DFT (r2SCAN) predicts that Ni2Pt2SnSi [P4mm] has an interband part of Im ε(ω) at a photon energy of 0.5 eV of 45, an interband part of Im ε(ω) at a photon energy of 0.75 eV of 37, an interband part of Im ε(ω) at a photon energy of 1 eV of 37, an interband part of Im ε(ω) at a photon energy of 1.25 eV of 33, an interband part of Im ε(ω) at a photon energy of 1.5 eV of 32 and an interband part of Im ε(ω) at a photon energy of 2 eV of 20.
DFT (r2SCAN) predicts that Sc3Rh5 [Cmmm] has a nearest-neighbour bond length d(Sc–Rh) of 2.62 angstrom and a NN Rh–Rh separation of 2.74 angstrom.
r2SCAN+rVV10 predicts that La6Sb2Se3S [C2/m] has a real part ε_1 of the complex permittivity for 633 nm light of 4.9 and an imaginary part of the dielectric function at 633 nm of 3.5.
DFT (r2SCAN) predicts that Sr3GeN3 [R-3] has an electron effective mass m* of 0.96 m_e.
r2SCAN shifted to the HSE06 gap predicts that Li4IrTcO6 [C2] has a 589 nm index of refraction with vibration direction nearly normal to (001) of 2.23, a refractive index at 589 nm in a direction 3° from the a axis of 2.57 and a b-axis refractive index at 589 nm of 3.50.
r2SCAN+rVV10 gives Tl3Pb2USe6 [C2/m] an electron effective mass at 2° from the a axis of 3.1 m_e and an electron m* (∥ b) of 5.0 m_e.
DFT (r2SCAN) predicts that HoAl3C3 [P63/mmc] has a B/G of 1.14, a P-wave velocity V_P of 8.28 km s⁻¹, a transverse wave speed c_T of 5.26 km s⁻¹, an average elastic wave velocity v_m of 5.79 km s⁻¹, a Debye temperature of 744 K and a glass limit of κ_lat of 2.0 W/mK.
DFT (r2SCAN) predicts that Sr3BiO3Cl3 [Pnma] has an electron DOS mass m_de of 9.2 m_e, a N_c at room temperature of 7e+20 cm^-3, an energy separation to the next conduction band of 0.00 eV, a hole effective mass of 14 m_e, a valence-band density-of-states effective mass of 9.9 m_e and a hole effective density of states (Nv) at room temperature of 7.8e+20 cm^-3.
DFT (r2SCAN) gives Ca3RhCu3 [C2/m] a DOS at the Fermi level of 0.39 per eV per atom.
DFT (r2SCAN) gives LaPdPtZn [R3m] a Drude plasma energy ħΩ_p of 4.36 eV, a √⟨v_F²⟩ of 6.51 ×10⁵ m/s, a resistivity–mean free path product (ρλ) of 17.7 ×10⁻¹⁶ Ω m², a smallest principal plasma frequency of 3.25 eV, a max. plasma freq. of 4.82 eV and a resistivity–mean free path product along the best axis of 15.2 ×10⁻¹⁶ Ω m².
DFT (r2SCAN) gives Nd2BiO2 [I4/mmm] an energy width ΔE of the hyperbolic window of 1.79 eV and an absorptive part ε_2 of the interband dielectric function averaged from 800 to 2500 nm of 1.1.
r2SCAN+rVV10 gives CdIn2Se4 (cadmium indium selenide) [I-42m] a B/G of 2.17, a P-wave velocity V_P of 3.22 km s⁻¹, a transverse wave speed c_T of 1.72 km s⁻¹, an average elastic wave velocity v_m of 1.92 km s⁻¹, a Debye temperature of 188 K and a glass limit of κ_lat of 0.40 W/mK.
DFT (r2SCAN) predicts that Mg2Ga4Ge [I4/mmm] has a color coordinate L* of 86, a redness (a*) of 0.00, a color parameter b* of -1 and a C*_ab of 1.
r2SCAN+rVV10 gives C11H12Cl3N2O2PS [P-1] a calculated direct gap E_g^dir of 3.46 eV.
DFT (r2SCAN) predicts that SrCoSi2 [Cmcm] has a modulus of the cobalt nuclear quadrupole coupling e²Qq/h of 30.6 MHz, a highest Co NQR frequency of 6.37 MHz, a Si-site V_zz of 3.09 ×10²¹ V/m² and a η of the EFG at Si of 0.25.
DFT (r2SCAN) predicts that TbAu2In [Fm-3m] has a Tb 5d PDOS per atom integrated over occupied states of 2.3, a centre of gravity of the occupied Tb 5d states with respect to the Fermi energy of -2.99 eV, an Au 5d PDOS per atom integrated over occupied states of 9.6, a centre of gravity of the occupied Au 5d states with respect to the Fermi energy of -4.83 eV, an In 5s PDOS per atom integrated over occupied states of 1.3 and a centre of gravity of the occupied In 5s states with respect to the Fermi energy of -5.90 eV.